Within rev-vdW-DF2, HCOOH* dissociation into COOH* + H* on the Ir(211) surface at an acac coverage of 1.6 nm⁻² (1.82 nm² cell, acac: acetylacetonate) (remark: this method missed its lab check on clean surfaces' barriers; the layer has a lower arrangement that the search missed; counts from the reactant's rearranged layer; the top may be too high, as its layer is in a higher form than the reactant's; the search may have missed a lower arrangement of the layer; any barrier to entering the layer is left out) is found to have an E$_a$,app (from the gas-phase reactant) of -0.74 eV.